Simulation summary

| Crystal | Space group | Functional | Remark | Magnetic moment [μB/atom] |
|---|---|---|---|---|
| AlMn$_{4}$Sb$_{4}$ | I4/m | DFT-r2SCAN | - | 1.7 |
| Ta$_{8}$SiBSb$_{4}$H$_{2}$ | I422 | DFT-r2SCAN | - | 0.0 |
| Pt$_{12}$Th | Immm | DFT-r2SCAN | - | 0.0 |
| Nb$_{4}$Tl$_{4}$O$_{13}$ | F$\bar{4}$3m | DFT-r2SCAN | - | 0.1 |
| CuTa$_{3}$Ge$_{2}$C | Fd$\bar{3}$m | DFT-r2SCAN | - | 0.0 |
| Zn$_{2}$Pd$_{2}$Mg | P$\bar{3}$m1 | DFT-HSE06 | - | 0.0 |
| TcCuO$_{4}$ | P2$_{1}$/c | DFT-r2SCAN | - | 0.0 |
| Nb8NiBeSi2 | P422 | DFT-r2SCAN | - | 0.0 |
| InNi$_{3}$N | P6$_{3}$/mmc | DFT-r2SCAN | the magnetic order is undecided | 0.0 |
| Au$_{3}$La$_{6}$Cs$_{2}$Te$_{12}$ | Cmcm | DFT-r2SCAN | - | 0.0 |
| CuYI$_{4}$ | C2/m | r2SCAN+D4 | - | 0.0 |
| tungsten diboride | R$\bar{3}$m | DFT-r2SCAN | - | 0.0 |